First-principles data

Br2 H1 Sc1 (#160)
functional: r²SCAN+rVV10 shifted to the HSE06 gap
n∞: 2.25
electronic dielectric constant: 5.08
optical constant n at 589 nm: 2.36
long-wavelength Δn: 0.118
Δn(589 nm): 0.160
νd: 16

Hg1 Ir2 O6 (#12)
functional: r2SCAN
magnetization M: 0.00 μ_B/atom

Y3AsTe3 (P63/m)
functional: r²SCAN+rVV10
shear modulus: 20.5 GPa
elastic modulus: 51.4 GPa
Poisson ratio: 0.25
crystallographic density Dx: 4.72 g cm⁻³
bulk modulus under hydrostatic loading: 33.9 GPa
elastic anisotropy index Aᵁ: 0.24

BaCu4As2 (R-3m)
functional: r2SCAN
unscreened plasma energy of the conduction electrons: 2.90 eV
lowest principal unscreened plasma frequency: 2.64 eV
lowest bulk plasmon energy: 12.84 eV
solar absorptivity of the opaque material: 57 %
daylight transmittance of a 10 nm film: 28 %
hyperbolic spectral bandwidth Δ(ħω): 0.00 eV